With PBE+D3(BJ), we obtain for the V<sub>Pt</sub><sup>×</sup> defect in Pt2 Se6 Ti1 (space group P-3m1) (36 atoms per supercell) a mean radial shift ⟨Δr⟩ of the defect's first neighbours (negative if inward) of -0.128 angstrom and a greatest distance moved by any host atom of 0.503 angstrom.
With GGA-PBE, we obtain for Cd2 I1 P1(11-20) surface (space group P3m1) (film thickness 10.9 Å) an EA of 3.93 eV.
Calculations on NaCl-type CaTe(001) surface (film thickness 12.6 Å) with r²SCAN yield an ionisation energy of 4.89 eV.
Calculations on α-CuInSe<sub>2</sub>(110) surface (film thickness 8.2 Å) with r²SCAN yield an E<sub>surf</sub> of 0.42 J m-2.
Calculations on the V<sub>Ti</sub><sup>×</sup> defect in Ba1 O3 Ti1 (space group Pm) (30 atoms per supercell) with GGA-PBEsol yield a mean radial shift ⟨Δr⟩ of the defect's first neighbours (negative if inward) of 0.188 angstrom and a greatest distance moved by any host atom of 0.327 angstrom.
Calculations on Hf1 N1 (space group Immm) with GGA-PBEsol yield an a-axis length of 3.175 angstrom, a b lattice parameter of 3.176 angstrom, a unit-cell parameter c of 4.488 angstrom, a ρ of 14.12 g/cm^3, an average nearest-neighbor distance of 2.244 angstrom and a mean separation ⟨d⟩ between hafnium and its 6 closest neighbors of 2.245 angstrom. In experiments on Hf1 N1 (cubic, Fm-3m), the density is 13.84 g/cm³ (theoretical).
With r²SCAN, we obtain for the V<sub>C</sub><sup>×</sup> defect (site 2 of 2) in C3 Ta2 Ti1 (space group Immm) (30-atom supercell, elemental reference states) an E<sub>form</sub> of 0.78 eV.
With rigid-ion Morse (force field), we obtain for ordered Mg<sub>0.5</sub>Zn<sub>0.5</sub>O (space group Cm) a mixing enthalpy with respect to P63mc ZnO and P63mc MgO of -0.874 meV per atom.
Calculations on ordered Cd<sub>0.2</sub>Zn<sub>0.8</sub>S (space group R3m) with PET-OMAD-S+D3(BJ) (machine-learned potential) yield a single-crystal elastic constant C44 of 23.96 GPa.
With GGA-PBEsol, we obtain for α-WO<sub>3</sub> (space group P4/nmm) (remark: doubtful) a harmonic mean of the directional hole effective masses of 1.659 mₑ.
Calculations on the Al<sub>Pt</sub><sup>×</sup> defect in Al4 Co2 Pt1 Ru1 (space group Cmmm) (-1.5% biaxial strain in the (001) plane ({100} in the parent tetragonal cell), 32-atom supercell) with GGA-PBEsol yield a density of electronic states g(E) within roughly 0.4 eV on either side of the Fermi level of 0.402 states/eV per atom.
Calculations on Co1 Mn1 Ni1 Pt1(110) surface (space group Pmm2) (film thickness 6.4 Å) with GGA-PBEsol yield an E<sub>surf</sub> of 2.08 J m-2.